Computed values

rev-vdW-DF2 gives a cyclopentadienyl (Cp) adlayer on Al/Rh-terminated RhAl(110) (1.77 nm² surface supercell) a work function (0.6 per nm²) of 4.60 eV, a mean Bader charge per adsorbate (0.6 per nm²) of -0.66 e, a work function (1.1 per nm²) of 4.25 eV, a mean Bader charge per adsorbate (1.1 per nm²) of -0.70 e, a work function (1.7 per nm²) of 4.10 eV and a mean Bader charge per adsorbate (1.7 per nm²) of -0.64 e. HSE06 on r2SCAN+rVV10 geometries gives polar orthorhombic (Pca21) Hf0.5Zr0.5O2 with Sm on 12.5% of the cation sites and compensating vacancies on 3.12% of the O sites (stress-free, one quasi-random Hf14Zr14Sm4O62 cell, uniform polarization reversal through the tetragonal structure) (remark: not checked against measurements; the polar phase is strongly distorted; the tetragonal structure is distorted; the reversed state isn't stable) a barrier to reach the tetragonal phase of 11.8 meV per formula unit.